Calculated properties

Formula  Space group  Functional  Remark  Net magnetic moment [μB per atom]
CsSrBr3  Pnma, orthorhombic  r2SCAN+rVV10  -  0.00
CdCO3  R3m, rhombohedral  r2SCAN  -  0.00
LuSiH4Cl3  R-3, rhombohedral  r2SCAN+rVV10  -  0.00
CoFe2CrO6  R3, rhombohedral  r2SCAN+U  -  0.70
Bi3Sb  Pnma  r2SCAN+D4  -  0.00
GaGeTe  R-3m, rhombohedral  r2SCAN  -  0.00
RbSrAlF6  F-43m, cubic  r2SCAN  -  0.00
ScTiN2  R-3m, rhombohedral  PBE  -  0.00
KCu4Ge2  R-3m, rhombohedral  r2SCAN+rVV10  -  0.00
In2Ti2O5  C2/m  HSE06  -  0.00
KBe2(BO3)Cl2  R32, rhombohedral  r2SCAN+rVV10  -  0.00
CsK2Zn3Sb3  P63/mcm, hexagonal  r2SCAN+rVV10  -  0.00
Sr2CoO2Cl2  I4/mmm, tetragonal  r2SCAN  -  0.00
Ge  P6/mmm, hexagonal  PBE  -  0.00
Cs2ThCl6  P-3m1  r2SCAN  -  0.00
RaPtO3  P63mc, hexagonal  r2SCANh  -  0.00
Y2OCl4  P21/m, monoclinic  r2SCAN+rVV10  -  0.00
Fe36B11  Pm, monoclinic  r2SCAN  the magnetic order is undecided  1.84
V8O7F2  R-3m  r2SCAN+rVV10  -  0.00
Ti3TaC3O2  P3m1, trigonal  r2SCAN+rVV10  -  0.00
Zr2MoAl3  P63/mmc  r2SCAN  -  0.14
FeSeS  P21/c  r2SCAN  -  0.00
half-Heusler LiCdP  F-43m, cubic  r2SCAN+rVV10  -  0.00
Li7CuFe2O10  P-1, triclinic  r2SCAN+U  -  0.00
NdVO2N  Pna21  r2SCAN  4f moments left out  0.00
HgBF4  Pmm2, orthorhombic  r2SCAN  -  0.00
Cu3Be2B2S7  C2, monoclinic  PBE  -  0.05
TlAs4O6Br  P6/mmm, hexagonal  rev-vdW-DF2  -  0.00
La5FeGe3  P63/mcm, hexagonal  r2SCAN  -  0.12
Ra2AcSbO6  I4/m, tetragonal  PBEsol  -  0.00
Rb2MgMnH6  P-3m1, trigonal  r2SCAN  -  0.00
Si2B2O7  Cm, monoclinic  r2SCAN  -  0.00